Formula, Case, Method, Remark, Result
HCOOH/r-TiO2(110) (clean), "coverage 0.87 per nm², intact", HSE06-D3//r²SCAN+rVV10, "depends on the slab's thickness; at best metastable, as a reacted form is lower in r2SCAN+rVV10", E_ads (negative for stable adsorption) -1.43 eV
O2 adsorbed on the Hf/N-terminated HfN(100) surface, -, r²SCAN+rVV10//rev-vdW-DF2, the same calculation in rev-vdW-DF2 missed its lab check; the program warned about an electronic state, adsorption energy (negative values indicate binding) -4.48 eV; formation energy relative to H2O(g) and H2(g) 0.49 eV
SiHI3/Cu(111), -, rev-vdW-DF2, "this method missed its lab check; some starts fell apart, so it may be short-lived", "adsorption energy (negative values indicate binding) -0.86 eV; ΔEf (vs. HI(g), SiH4(g), H2(g)) -2.88 eV"
"acetone adsorbed on Si(100)-(2×1), with one H on each dimer atom", "coverage 0.85 per nm², intact", r²SCAN+rVV10, "not checked against measurements; at best metastable, as a reacted form is lower in r2SCAN+rVV10", E_ads (negative for stable adsorption) -0.36 eV
"MeCHO adsorbed on W(110), with half a layer of O in threefold hollows (2×1)", "coverage 0.88 per nm², intact", vdW-DF2, not checked against measurements, E_ads (negative for stable adsorption) -0.91 eV
TiCl4 adsorbed on bare NiAl(110), "coverage 1.08 per nm², intact", r²SCAN+rVV10, this method missed its lab check, E_ads (negative for stable adsorption) -1.76 eV
"MgCp2 adsorbed on chlorinated monoclinic HfO2(-111), with 2.3 terminal Cl and 6.9 bridging Cl per nm²", "coverage 0.76 per nm², intact", ωB97M-V//r²SCAN+rVV10, not checked against measurements, E_ads (negative for stable adsorption) -0.60 eV
AlCl3 adsorbed on α-cristobalite SiO2(101) with 4.9 Cl per nm², "coverage 0.61 per nm², intact", r²SCAN+rVV10, "not checked against measurements; counts from the monomer, though the vapour can be largely dimers", E_ads (negative for stable adsorption) -0.61 eV
cyclopentadiene adsorbed on Ru(10-11), -, r²SCAN+rVV10//rev-vdW-DF2, "the same calculation in rev-vdW-DF2 missed its lab check; some starts fell apart, so it may be short-lived", adsorption energy (negative values indicate binding) -3.17 eV; formation energy relative to CH4(g) and H2(g) 3.60 eV
MoF5 on H-precovered Mo(110) (10.7 H/nm²), 1.12 nm² cell, rev-vdW-DF2, this method missed its lab check on clean surfaces; an adsorbed state may be short-lived, adsorption energy (negative values indicate binding) -3.18 eV
adsorbed SiH2 on amorphous Al2O3 at an OH coverage of 7.2 groups per nm², "coverage 0.90 per nm², intact", RPBE-D3//r²SCAN+rVV10, "not checked against measurements; one small patch, and a learned potential made the glass; the surface is metastable, as it has a lower form; at best metastable, as a reacted form is lower in r2SCAN+rVV10; a bond of the surface opens", E_ads (negative for stable adsorption) -1.88 eV
"atomic F adsorbed on GaAs(100)-(2×2), ending in As dimers with one H each", coverage 0.78 per nm², r²SCAN+rVV10, "not checked against measurements; a self-trapped state could be lower; the gap nearly closes, so it's sensitive to the cell and method", "E_ads (negative for stable adsorption) -3.12 eV; adsorption energy per half F2 molecule consumed, free F2 as reference -2.26 eV"
SiBr3Cl adsorbed on the Si-terminated TiSi(210) surface (b < c < a), -, RPBE//rev-vdW-DF2, the same calculation in rev-vdW-DF2 missed its lab check, "adsorption energy (negative values indicate binding) 0.19 eV; energy of formation from HCl(g), SiH4(g), HBr(g) and H2(g) -2.47 eV"
Hf(OtBu)4 adsorbed on amorphous Si3N4 with 4.3 NH2 and 4.3 NH per nm², "coverage 0.43 per nm², intact", HSE06-D3//r²SCAN+rVV10, "not checked against measurements; one small patch, and a learned potential made the glass; the surface is metastable, as it has a lower form", E_ads (negative for stable adsorption) -1.25 eV
"RhF5 on Si-terminated RhSi(011) (MnP prototype, axes b < a < c)", -, optB88-vdW//rev-vdW-DF2, the same calculation in rev-vdW-DF2 missed its lab check, "adsorption energy (negative values indicate binding) -6.97 eV; energy of formation from Rh(s), HF(g) and H2(g) -0.70 eV"
fluorine adatom on the (110) face of RhAl with both aluminum and rhodium in the terminating layer, -, optB88-vdW//rev-vdW-DF2, the same calculation in rev-vdW-DF2 missed its lab check, adsorption energy (negative values indicate binding) -4.76 eV; formation energy relative to HF(g) and H2(g) -0.96 eV